{"formula": "Ba4Sn3O10", "sg": "I4/mmm, #139", "xc": "rigid-ion Morse (force field)", "remark": "without LO-TO splitting", "top zone-centre optical mode [cm-1]": 672}
{"formula": "Co3Zn4", "sg": "R-3m, #166", "case": "on the lattice of Ir3Zn4", "xc": "r2SCAN", "remark": "doubtful: a control may not isolate what it is meant to, or may not be quite as described", "magnetization M [μB per atom]": 0.70}
{"formula": "HfCo4Ge6", "sg": "I-42m, #121", "xc": "MACE-MPA-0 (machine-learned potential)", "Hill shear modulus [GPa]": 62.38, "modulus of elasticity (Hill average) [GPa]": 163.8, "elastic stiffness constant C11 [GPa]": 250.6, "elastic stiffness constant C12 [GPa]": 84.11, "elastic stiffness constant C13 [GPa]": 99.23, "elastic stiffness constant C33 [GPa]": 247.1}
{"formula": "beta-PbO2", "sg": "P42/mnm, #136", "case": "+1% biaxial strain in the (110) plane", "xc": "r2SCAN", "energy relative to the unstrained structure [meV atom⁻¹]": 2.945, "average in-plane stress (tensile positive) [GPa]": 3.594}
{"formula": "MnPtCo4", "sg": "Cmmm, #65", "xc": "HSE06", "magnetization M [μB per atom]": 2.09}
{"formula": "BeSe2", "sg": "C2/m, #12", "case": "at 2 GPa", "xc": "r2SCAN", "remark": "doubtful", "average DOS within approximately ±0.2 eV of the Fermi level [states/eV per atom]": 0.169, "mean Fermi velocity ⟨v_F⟩ [10⁵ m/s]": 5.308, "enthalpy relative to the Pnnm phase [meV atom⁻¹]": 89.48}
{"formula": "MnTe2", "sg": "R-3m, #166", "xc": "LDA", "magnetization M [μB per atom]": 0.91}
{"formula": "AlAsO4", "sg": "C2221", "expt.": "AlAsO4 (P3121): formation enthalpy -1431.1 kJ/mol (298.15 K)", "xc": "SevenNet-l3i5+D3(BJ) (machine-learned potential)", "ΔH_f [eV/atom]": -1.97}
{"formula": "Ni3S4", "sg": "Fd-3m, #227", "xc": "r2SCAN", "average DOS within approximately ±0.4 eV of the Fermi level [states/eV per atom]": 0.584}
{"formula": "Zr2Sn3Se10", "sg": "C2/m", "case": "+1.6% uniaxial strain along [010]", "xc": "r2SCAN+D3(BJ)", "energy relative to the unstrained structure [meV atom⁻¹]": 2.094, "uniaxial normal stress (compression negative) [GPa]": 1.608}
{"formula": "CdHg2Zn2S5", "sg": "R3m", "xc": "r2SCAN", "hole eff. mass (directional harmonic avg.) [m₀]": 0.303}
{"formula": "C3H6MoN2O6", "sg": "P21/m, #11", "xc": "GW (G₀W₀@r2SCAN)", "theoretical bandgap [eV]": 5.48}